Task: estimate the HSEsol result for NiPtCuAl3 (Pmm2).
Answer: density of states within about 0.2 eV of the Fermi level 0.278 states/eV per atom

Task: estimate the LDA result for FeRhCu (P4/nmm) (at the lattice parameters of FeRhPd).
Answer: density of states within about 0.2 eV of the Fermi level 1.183 states/eV per atom, spin polarisation near the Fermi level -14.28 %, largest spin moment on one atom 2.535 μB, magnetocrystalline anisotropy (positive for an easy axis) 0.018 meV/atom, magnetocrystalline anisotropy per volume (positive for an easy axis) 0.217 MJ/m³ and orbital moment of the most magnetic element 0.095 μB